{"compound": "Rb2TiCl4Br2", "space_group": "I4/mmm", "system": "Se-on-Cl substitution, 1 in 16", "method": "r2SCAN", "energy of substitution [eV]": 2.69}
{"compound": "VCu2", "system": "(101)-cut slab, about 10 Å thick ({331} on the underlying cubic axes), with Au for the outermost Cu", "method": "PBEsol", "mean NN distance [Å]": 2.463, "thickness t measured between outermost atomic centres [Å]": 9.364, "nearest-neighbour separation between a substitutional atom and the host film [Å]": 2.664}
{"compound": "Pt5ZnAl2", "space_group": "Cmmm", "system": "neutral Al-on-Zn antisite, 32-atom cell", "method": "r2SCAN", "average displacement of first-nearest-neighbor atoms away from the defect site [Å]": -0.011, "largest displacement of a host atom [Å]": 0.044}
{"compound": "Zr6InAl", "space_group": "Pm-3", "method": "PBEsol", "a [Å]": 5.527}
{"compound": "Rh2ZnIn5", "space_group": "P42/m", "system": "(001) surface, 7.1 Å film", "method": "HSE06", "workfunction [eV]": 4.15}
{"compound": "2H-WSe2", "space_group": "P63/mmc", "system": "Ni substituting for W, 1 in 18", "method": "DSH", "remark": "doubtful", "theoretical widest DOS gap near the Fermi level EF [eV]": 0.599, "expt.": "undoped WSe2 (layer-type, P63/mmc): band gap 1.2 eV"}
{"compound": "In2PSb", "space_group": "I-42d", "system": "(110)-oriented surface, 4.4 Å film", "method": "HISS", "theoretical E_gap [eV]": 2.30}
{"compound": "Y8GaP3Se4", "space_group": "R-3m", "method": "HSE12s", "density of electronic states g(E) within roughly 0.4 eV on either side of the Fermi level [states/eV per atom]": 0.241}
{"compound": "In5Al2N3As4", "space_group": "R3m", "system": "Zn-on-In substitution (site 5 of 5), 1 in 15", "method": "r2SCAN", "a [Å]": 3.847, "lattice constant c [Å]": 67.35, "mean distance between the dopant and the closest atom [Å]": 1.941, "ΔV_atom/V_atom [%]": -1.785}
{"compound": "Mg4Zn3O7", "space_group": "Imm2", "system": "N substituting for O (site 4 of 7), 2.86% N", "method": "HSE06", "theoretical widest DOS gap near the Fermi level EF [eV]": 2.049, "theoretical energy gap between occupied and unoccupied states [eV]": 1.879, "M_tot per cell [Bohr magnetons]": 1, "highest spin magnetic moment among all atomic sites [Bohr magnetons]": 0.550}
{"compound": "Ti2CO", "system": "(110) film, about 8 Å thick", "method": "r2SCAN", "density of electronic states g(E) within roughly 0.2 eV on either side of the Fermi level [states/eV per atom]": 0.449}
{"compound": "SrCuZn2Ga", "space_group": "Imm2", "system": "(010)-oriented surface, 8.5 Å film", "method": "PBEsol", "density of electronic states g(E) within roughly 0.2 eV on either side of the Fermi level [states/eV per atom]": 0.669}
{"compound": "MoPd12", "space_group": "Im-3", "system": "neutral vacancy on the Pd sublattice, 26-atom cell, Pd-rich", "method": "PET-MAD-S 1.6 (machine-learned potential)", "E_form [eV]": 1.52}
{"compound": "CaCu6O8", "space_group": "Fm-3m", "system": "N substituting for O, 1 in 32", "method": "vdW-DF2", "energy of substitution [eV]": 3.71}
{"compound": "MgZr", "space_group": "P4/nmm", "system": "(101) surface, 8.7 Å film", "method": "PBEsol", "workfunction [eV]": 3.63}
{"compound": "BaH4O2I2", "space_group": "C2/c", "system": "Te-on-I substitution, 1 in 8", "method": "AM05", "theoretical widest DOS gap near the Fermi level EF [eV]": 2.795, "theoretical energy gap between occupied and unoccupied states [eV]": 0.274}
{"compound": "MgSn2O3", "space_group": "Pmmn", "system": "neutral Mg vacancy, 24-atom cell, from the pure elements", "method": "rVV10", "E_form [eV]": 4.96}
{"compound": "Y4CTe2", "space_group": "P-1", "system": "Si substituting for C, 1 in 5", "method": "HSE12s", "density of electronic states g(E) within roughly 0.4 eV on either side of the Fermi level [states/eV per atom]": 0.511}
{"compound": "Ta7NbC8", "space_group": "P2/m", "method": "WC", "density of electronic states g(E) within roughly 0.4 eV on either side of the Fermi level [states/eV per atom]": 0.311}
{"compound": "ZnVO3", "space_group": "P-1", "system": "(001)-oriented surface, 19.9 Å film", "method": "r2SCAN", "highest spin magnetic moment among all atomic sites [Bohr magnetons]": 0.816}
{"compound": "CoRh2Se4", "space_group": "Fd-3m", "method": "PBEsol+DMFT", "highest long-lived on-site d-electron moment in the paramagnetic (PM) phase [Bohr magnetons]": 0.574, "maximum short-time (τ = 0) d-shell moment [Bohr magnetons]": 1.577, "quasi-particle mass in units of the bare band mass": 1.473}
{"compound": "PtSbSe", "space_group": "P3m1", "method": "HSE06", "theoretical E_gap [eV]": 0.00}
{"compound": "Ti2Mo3Si4", "space_group": "P21/c", "system": "Sb substituting for Si (next to 4 Mo, 1 Si and 4 Ti), 1 in 16", "method": "PET-OMat-S (machine-learned potential)", "energy of substitution [eV]": 1.89}
{"compound": "Cs2HgF6", "space_group": "Fm-3m", "system": "(110)-oriented surface, 12.8 Å film", "method": "mBEEF", "remark": "doubtful: it includes the strain energy of another functional's geometry", "γ_surf [J/m²]": 0.16}
{"compound": "NbCuAl2", "space_group": "P4/mmm", "method": "r2SCAN", "a [Å]": 3.962, "lattice constant c [Å]": 3.762}
{"compound": "PdInPb", "space_group": "Ima2", "method": "r2SCAN", "average volume per atom [Å3/atom]": 21.8}
{"compound": "Ca2AlBiO6", "space_group": "P2_1/c", "method": "TM", "remark": "doubtful: it includes the strain energy of another functional's geometry", "enthalpy of formation [eV atom⁻¹]": -2.42}
{"compound": "Ta8Sn", "space_group": "I4/mmm", "system": "(110)-oriented surface, 6.9 Å film", "method": "r2SCAN", "mean NN distance [Å]": 2.820, "extent of the slab's atomic coordinates along the surface normal [Å]": 4.748, "minimum atomic pair distance r_min [Å]": 2.796}
{"compound": "stannite Cu2ZnGeSe4", "space_group": "I-42m", "system": "As-on-Se substitution, 1 in 16", "method": "HSE06", "theoretical widest DOS gap near the Fermi level EF [eV]": 0.490, "theoretical energy gap between occupied and unoccupied states [eV]": 0.000, "expt.": "undoped Cu2ZnGeSe4 (phase not stated): band gap 1.63 eV (direct)"}
{"compound": "HfZr3In4N8", "space_group": "I4mm", "method": "BEEF-vdW", "remark": "doubtful: it includes the strain energy of another functional's geometry", "mixing enthalpy with respect to P4/nmm HfInN2 and P4/nmm ZrInN2 [meV per atom]": -1.106}
{"compound": "TiCo2Al2", "space_group": "I4/mmm", "system": "Sn-on-Al substitution, 1 in 10", "method": "MS1", "remark": "doubtful: it includes the strain energy of another functional's geometry", "energy of substitution [eV]": 0.51}
{"compound": "Mg6CoSn2", "space_group": "P-62m", "system": "Au-on-Mg substitution (13-fold site), 1 in 18", "method": "LDA", "density of electronic states g(E) within roughly 0.4 eV on either side of the Fermi level [states/eV per atom]": 0.479}